Simulation summary

[r²SCAN] hexagonal Ti₂GeN (P6₃/mmc): volume = 13 Å³/atom
[r²SCAN+rVV10] YSc2Se3Cl3 (Pmmn): density-of-states mass of the electrons = 4.52 mₑ, electron mass in the lightest direction = 1.50 mₑ, electron mass in the heaviest direction = 3.33 mₑ, electrons' distance to the next band at their edge = 0.02 eV, density-of-states mass of the holes = 1.56 mₑ, hole mass in the lightest direction = 0.32 mₑ
[Boltzmann equation in r²SCAN] trigonal cesium hafnium chloride (P3̄m1), temperature: 300: mean lattice thermal conductivity in r2SCAN at 300 K = 0.42 W/(m K), lattice thermal conductivity in its worst direction at 300 K by the Boltzmann equation in r2SCAN = 0.33 W/(m K), ratio of the best direction's lattice thermal conductivity to the worst's at 300 K by the Boltzmann equation in r2SCAN = 1.40, mean width of the phonons, as a share of their frequency, at 300 K by the Boltzmann equation in r2SCAN = 6.3 %, share of the lattice thermal conductivity that is tunnelling between modes at 300 K by the Boltzmann equation in r2SCAN = 23 %
[r²SCAN] trigonal BaInSn (P3m1): phonon-limited resistivity at 300 K along the best direction in r2SCAN = 91.10 μΩ cm, ratio of the highest to the lowest resistivity by direction in r2SCAN = 1.21, phonon-limited resistivity at 77 K by Ziman's formula = 22.73 μΩ cm, rise of the phonon-limited resistivity with temperature at 300 K in r2SCAN = 0.34 % per K, Drude lifetime of the electrons at 300 K in r2SCAN = 5.0 fs, plasma energy in r2SCAN = 3.17 eV
[HSE] monoclinic K₂NaNb₂O₂(PO₄)₃ (Cc): theoretical band gap = 3.1 eV
[r²SCAN] tetragonal NaLi₂TaS₄ (I4̄2m): volume = 23 Å³/atom
[r²SCAN, averaged at 300 K] anatase TiO2 (I41/amd): mean hole mass = 1.74 mₑ [experimental value: hole mass = 0.8 m_e (anatase, 298 K)]
[r²SCAN] FeOCl-type titanium nitride iodide: plasmonic quality −ε1/ε2 at 633 nm = 0.00, reflectance at 633 nm = 34 %, transmittance of daylight through a film 10 nm thick = 44 %, contrast of the reflectance between polarisations at 633 nm = 7 points